Formula & System & Method & Remark & O 1s binding energy shift without final-state effects, relative to the O average in the defect-free film [eV] & ΔE_B(O 1s, initial state) with respect to the same site in the defect-free cell [eV] \\
\hline
a-InGaZnO4 (cooling rate 3 K/ps) & O atom (bonded to 4 In; to 4 In and 1 Zn without the defect; 2.61 Å from the defect) at an O vacancy holding one H (charge +1; as H on metal; the missing O was bonded to 2 In and 1 Ga; nearest metals Ga at 1.9 Å, In at 2.0 Å, In at 2.4 Å, Ga at 3.3 Å and Zn at 3.4 Å) & r2SCAN meta-GGA & not checked against measurements; a learned potential made the glass; without the cell's charged background, about 0.2 eV higher per unit of positive charge; with the core hole its sign may differ & 0.13 & 0.06 \\